Co$_2$AsTe$_2$, 2D form, double layer, interlayer rotation 180°, Te at the Co top site; HISS+SOC (remark: doubtful); vacuum work function: 5.28 eV
BiHfTe, 2D form, double layer, interlayer rotation 180°, Te at the Bi top site; DFT (LDA); vacuum work function: 4.89 eV
NiTe, sheet, two layers, turned 180°, Te over Ni; DFT (LDA); vacuum work function: 4.81 eV
ZnSnO3, sheet, two layers, parallel, O over a deeper O; r2SCAN+D3(BJ) (remark: doubtful); vacuum work function: 5.51 eV